Calculated properties

Zr2S in No. 194 by r2SCAN+rVV10 → magnetization M 0.00 μ_B/atom
Li5Au8Sn3 in Pm-3m by PBEsol → magnetization M 0.00 μ_B/atom
LiTi3Ir2Ga3 in No. 189 by r²SCAN → magnetization M 0.00 μ_B/atom
NdReOsB2 in No. 22 by r²SCAN (remark: 4f moments left out) → magnetization M 0.00 μ_B/atom
MgTiO(PO4)F in P212121 by r²SCAN → magnetization M 0.00 μ_B/atom
HoCuSnCl6 in No. 146 by r2SCANh (remark: 4f moments left out) → magnetization M 0.00 μ_B/atom
GeB5O7F3 in No. 36 by r²SCAN → magnetization M 0.00 μ_B/atom
Tl2SrS2 in No. 166 by optB86b-vdW → magnetization M 0.00 μ_B/atom
γ′-GaSe by r2SCAN+rVV10 → magnetization M 0.00 μ_B/atom
CaGaSnN3 in No. 160 by r²SCAN → magnetization M 0.00 μ_B/atom
MnHfN2 in No. 141 by r²SCAN → magnetization M 1.12 μ_B/atom
Ca2HgN2 in No. 139 by r2SCAN+rVV10 → magnetization M 0.00 μ_B/atom
Li4CoAl3O8 in No. 166 by r²SCAN → magnetization M 0.00 μ_B/atom
Fe8C in No. 139 by r²SCAN → magnetization M 2.24 μ_B/atom
PrRhCd2 in No. 225 by r2SCAN+rVV10 (remark: 4f moments left out) → magnetization M 0.00 μ_B/atom
Cs2TiF6 in No. 164 by r²SCAN → magnetization M 0.00 μ_B/atom
Ti3Mo2Si3C in P4/mmm by r²SCAN → magnetization M 0.00 μ_B/atom
HfRe in No. 227 by r²SCAN → magnetization M 0.00 μ_B/atom
FeSi-type PdGa by LDA → magnetization M 0.00 μ_B/atom
theta-CuAl2 in I4/mcm by PBE → magnetization M 0.00 μ_B/atom
HgGe(BO3)2 in No. 148 by r²SCAN → magnetization M 0.00 μ_B/atom
YZnAlC2 in No. 156 by r²SCAN → magnetization M 0.00 μ_B/atom
CaAs in No. 225 by r²SCAN (remark: the magnetic order is undecided) → magnetization M 0.23 μ_B/atom
YReB4 in No. 55 by r²SCAN → magnetization M 0.00 μ_B/atom
PtCuIn3Sn in No. 25 by PBEsol → magnetization M 0.00 μ_B/atom
LiZr3C2O2 in R-3m by r²SCAN → magnetization M 0.00 μ_B/atom
CaY4Ge3 in P-31m by r²SCAN → magnetization M 0.00 μ_B/atom
HgI4 in No. 115 by r²SCAN → magnetization M 0.00 μ_B/atom
Tl2PbSb in No. 129 by r²SCAN → magnetization M 0.00 μ_B/atom
Ga2SiO5 in No. 11 by r²SCAN → magnetization M 0.00 μ_B/atom
Cs4MoO5 in I4 by r²SCAN → magnetization M 0.00 μ_B/atom
Cs2PdI4Br2 in No. 44 by r2SCAN+rVV10 → magnetization M 0.00 μ_B/atom